hexagonal TiZn$_{3}$ in P6$_{3}$/mmc, (0001) facet, 6.4 Å thin film | MS0 | WF: 4.22 eV
hexagonal SnAs in P6$_{3}$/mmc, (10$\bar{1}$0) facet, 6.9 Å thin film | DFT-HSE06 | WF: 4.83 eV
Ta4GaB in P4/mcc, (110) surface, 8.5 Å film | DFT-HSE06 | WF: 4.04 eV
hexagonal ZrCuSn in P$\bar{6}$m2, (11$\bar{2}$0) facet, 6.6 Å thin film | DFT-HSE06 | WF: 4.13 eV
WMoSiGe3 in Cm, (010) surface, 9.8 Å film | DFT-PBEsol | WF: 4.82 eV
hexagonal Laves phase GdOs$_{2}$, (10$\bar{1}$0) facet, 4.6 Å thin film | DFT-PBEsol | WF: 3.05 eV
tetragonal NbMo$_{2}$ in I4/mmm, (110) facet, 13.4 Å thin film | DFT-r2SCAN | WF: 4.46 eV
Mg3Pd in P63/mmc, (11-20) surface, 4.6 Å film | r2SCAN+SOC (remark: doubtful) | WF: 3.41 eV
C54 TiGe2 in Fddd, (110) surface, 8.6 Å film | DFT-r2SCAN | WF: 3.98 eV
monoclinic ordered CdS$_{0.75}$Se$_{0.25}$ in C2/m, (010) facet, 5.8 Å thin film | DFT (LDA) | WF: 5.25 eV
BaPt3 in R-3m, (10-10) surface, 6.6 Å film | DFT-r2SCAN | WF: 3.61 eV
Mn$_{8}$N, (111)-oriented film, approximately 8 Å thick, with Fe on the outermost Mn sites | DFT-PBEsol (remark: doubtful) | WF: 5.25 eV
Mo$_{2}$GaC, (10$\bar{1}$0)-oriented film, approximately 8 Å thick, with In on the outermost Ga sites | DFT-r2SCAN | WF: 4.28 eV
tetragonal YbNi$_{2}$Si$_{2}$ in I4/mmm, (100) facet, 5.8 Å thin film | DFT-HSE06 | WF: 3.94 eV
Au3In3Sn2, (110) film, about 10 Å thick ({110} on the underlying tetragonal axes) | OFR2 | WF: 4.30 eV
Ir3Si2 in P-3m1, (11-20) surface, 7.9 Å film | DFT-HSE06 | WF: 5.01 eV
rhombohedral Ti$_{4}$Ru in R$\bar{3}$m, (10$\bar{1}$0) facet, 5.1 Å thin film | DFT-HSE06 | WF: 3.35 eV
orthorhombic Cu$_{2}$SnTe$_{3}$ in Imm2, (100) facet, 6.5 Å thin film | DFT (LDA) | WF: 5.00 eV
SrLaZn$_{2}$Si$_{2}$, (11$\bar{2}$0)-oriented film, ≈8-Å-thick layer with the outermost La substituted by Ce, indices in the ordered crystal's lattice basis | DFT-r2SCAN (remark: doubtful: the cells may be in different spin or electronic states, so their differences needn't come from the stated change) | WF: 3.48 eV
MoNi$_{2}$Zn, (110)-oriented film, approximately 7 Å thick, with Ti on the outermost Mo sites | BEEF-vdW | WF: 4.44 eV
monoclinic ScTeSe$_{4}$ in C2/m, ultrathin sheet, layer count 2 | rVV10 | WF: 5.96 eV
tetragonal Ir$_{2}$NiO$_{6}$ in P4$_{2}$/mnm, (001) facet, 13.9 Å thin film | DFT-PBEsol | WF: 5.87 eV
tetragonal Co$_{2}$Pt$_{3}$ in I4/mmm, (110) facet, 5.7 Å thin film | DFT-PBEsol | WF: 5.36 eV
tetragonal Ni$_{5}$SnSe$_{2}$ in I4/mmm, ultrathin sheet, 1-layer slab | DFT-HSE06 | WF: 5.05 eV
LaY$_{4}$Au$_{5}$, (110)-oriented film, approximately 10 Å thick, with Cu on the outermost Au sites | DFT-HSE06 | WF: 3.05 eV
hexagonal MnPt$_{3}$ in P6$_{3}$/mmc, (0001) facet, 4.5 Å thin film | DFT-PBEsol | WF: 5.31 eV
tetragonal Ca$_{5}$Pd$_{4}$Ag in P4/mmm, (101) facet, 6.9 Å thin film | DFT-r2SCAN | WF: 3.20 eV
Cd2SSe in Pmmn, (100) surface, 5.8 Å film | DFT-HSE06 | WF: 5.05 eV
tetragonal AgCu$_{3}$ in P4/mmm, (110) facet, 9.5 Å thin film | r2SCAN+SOC | WF: 4.44 eV
TaNiGa, (110)-oriented film, approximately 12 Å thick, with Sn on the outermost Ga sites | HISS+SOC | WF: 4.21 eV
orthorhombic TaIrSi in Pnma, (001) facet, 7.3 Å thin film | DFT (LDA) | WF: 4.87 eV
orthorhombic IrCo$_{5}$Al$_{6}$ in Cmmm, (010) facet, 12.1 Å thin film | HISS | WF: 4.73 eV